Computed values

A Zn atom (bonded to 5 O at 1.99 to 2.21 Å) in amorphous In-Ga-Zn-O (In:Ga:Zn = 3:2:1) (defect-free, quenched sample 8) was studied in r2SCAN with semicore states (remark: such values missed their lab check; a learned potential made the glass), where its QCC C_Q for Zn-67 equals 11.5 MHz. A lanthanum dopant on a hafnium site complexed with a tin dopant on a hafnium site in monoclinic HfO2 (in its lowest form at each charge) was studied in HSE06 (remark: the supercell may bias an open shell's anisotropy; not checked against measurements), where its minimum principal component of the elastic dipole tensor for q = 0 (positive = expansive) equals 12.8 eV, its intermediate eigenvalue of the elastic dipole tensor in charge state 0 (positive for lattice expansion) equals 20.9 eV and its highest principal component of the elastic dipole tensor, P_max (charge state 0, positive for expansion of the host) equals 28.3 eV.